Computed values

CoPdPt$_{2}$Cu$_{10}$ intermetallic in Pm, #6 by OFR2 (remark: doubtful: it includes the strain energy of another functional's geometry) → ΔH$_{mix}$ relative to CoPtCu$_{5}$ (R3m) and PdPtCu$_{5}$ (R3m) 4.447 meV atom⁻¹